Simulation summary

- Y4PtPSe2 (P2/m): r2SCAN PDOS(E_F) of yttrium 4d orbitals per eV per atom of Y 0.96, PDOS(E_F) of platinum 5d orbitals per eV per atom of Pt 0.16, PDOS(E_F) of phosphorus 3p orbitals per eV per atom of P 0.10, PDOS(E_F) of selenium 4p orbitals per eV per atom of Se 0.072
- Pt2 Zn3 (C2/m): r2SCAN PDOS(E_F) of platinum 5d orbitals per eV per atom of Pt 0.23, PDOS(E_F) of zinc 3d orbitals per eV per atom of Zn 0.009
- Sr6Pd2Cu (C2/m): r2SCAN+rVV10 PDOS(E_F) of strontium 4d orbitals per eV per atom of Sr 0.50, PDOS(E_F) of palladium 4d orbitals per eV per atom of Pd 0.038, PDOS(E_F) of copper 3d orbitals per eV per atom of Cu 0.022
- In1 Mg6 Rh5 (Immm): r2SCAN PDOS(E_F) of rhodium 4d orbitals per eV per atom of Rh 0.28, PDOS(E_F) of indium 5s orbitals per eV per atom of In 0.065, PDOS(E_F) of indium 5p orbitals per eV per atom of In 0.34
- Zn2GaAl9 (P4/mmm): r2SCAN PDOS(E_F) of zinc 3d orbitals per eV per atom of Zn 0.018, PDOS(E_F) of gallium 4s orbitals per eV per atom of Ga 0.087, PDOS(E_F) of gallium 4p orbitals per eV per atom of Ga 0.25, PDOS(E_F) of aluminum 3p orbitals per eV per atom of Al 0.23
- As2 La1 Pd4 (Cmmm): r2SCAN PDOS(E_F) of lanthanum 5d orbitals per eV per atom of La 0.57, PDOS(E_F) of lanthanum 4f orbitals per eV per atom of La 0.061, PDOS(E_F) of palladium 4d orbitals per eV per atom of Pd 0.27, PDOS(E_F) of arsenic 4s orbitals per eV per atom of As 0.064, PDOS(E_F) of arsenic 4p orbitals per eV per atom of As 0.31
- Au2 Sn7 Sr3 (P2/m): r2SCAN PDOS(E_F) of strontium 4d orbitals per eV per atom of Sr 0.27, PDOS(E_F) of gold 5d orbitals per eV per atom of Au 0.079, PDOS(E_F) of tin 5s orbitals per eV per atom of Sn 0.059, PDOS(E_F) of tin 5p orbitals per eV per atom of Sn 0.32
- TiCoNiSi (F-43m): r2SCAN PDOS(E_F) of titanium 3d orbitals per eV per atom of Ti 0.49, PDOS(E_F) of cobalt 3d orbitals per eV per atom of Co 0.38, PDOS(E_F) of nickel 3d orbitals per eV per atom of Ni 0.50, PDOS(E_F) of silicon 3p orbitals per eV per atom of Si 0.11
- Li2MgRhO4 (P2/m): r2SCAN PDOS(E_F) of rhodium 4d orbitals per eV per atom of Rh 1.73, PDOS(E_F) of oxygen 2p orbitals per eV per atom of O 0.36
- Al2 Cu1 Ni2 Pt1 Ti2 (P-4m2): r2SCAN PDOS(E_F) of titanium 3d orbitals per eV per atom of Ti 0.91, PDOS(E_F) of nickel 3d orbitals per eV per atom of Ni 0.68, PDOS(E_F) of platinum 5d orbitals per eV per atom of Pt 0.37, PDOS(E_F) of copper 3d orbitals per eV per atom of Cu 0.092, PDOS(E_F) of aluminum 3p orbitals per eV per atom of Al 0.25
- Ba2 Ge1 Si3 Zn4 (P-4m2): r2SCAN PDOS(E_F) of barium 5d orbitals per eV per atom of Ba 0.19, PDOS(E_F) of zinc 3d orbitals per eV per atom of Zn 0.014, PDOS(E_F) of germanium 4s orbitals per eV per atom of Ge 0.065, PDOS(E_F) of germanium 4p orbitals per eV per atom of Ge 0.48, PDOS(E_F) of silicon 3p orbitals per eV per atom of Si 0.40
- Ce1 Cu2 Zn3 (P6/mmm): r2SCAN PDOS(E_F) of cerium 5d orbitals per eV per atom of Ce 1.06, PDOS(E_F) of cerium 4f orbitals per eV per atom of Ce 1.37, PDOS(E_F) of copper 3d orbitals per eV per atom of Cu 0.092, PDOS(E_F) of zinc 3d orbitals per eV per atom of Zn 0.010
- Nd1 Pt1 (Pnma): r2SCAN PDOS(E_F) of neodymium 5d orbitals per eV per atom of Nd 0.69, PDOS(E_F) of platinum 5d orbitals per eV per atom of Pt 0.11
- Mg1 Pt3 Rh1 (Cmcm): r2SCAN PDOS(E_F) of rhodium 4d orbitals per eV per atom of Rh 1.26, PDOS(E_F) of platinum 5d orbitals per eV per atom of Pt 0.66
- As1 Ba1 Bi1 (P21/m): r2SCAN+rVV10 PDOS(E_F) of barium 5d orbitals per eV per atom of Ba 0.23, PDOS(E_F) of bismuth 6s orbitals per eV per atom of Bi 0.028, PDOS(E_F) of bismuth 6p orbitals per eV per atom of Bi 0.46, PDOS(E_F) of arsenic 4s orbitals per eV per atom of As 0.032, PDOS(E_F) of arsenic 4p orbitals per eV per atom of As 0.33
- Cu4 Ge2 Si2 Y3 (Immm): r2SCAN PDOS(E_F) of yttrium 4d orbitals per eV per atom of Y 0.33, PDOS(E_F) of copper 3d orbitals per eV per atom of Cu 0.083, PDOS(E_F) of germanium 4s orbitals per eV per atom of Ge 0.015, PDOS(E_F) of germanium 4p orbitals per eV per atom of Ge 0.25, PDOS(E_F) of silicon 3p orbitals per eV per atom of Si 0.10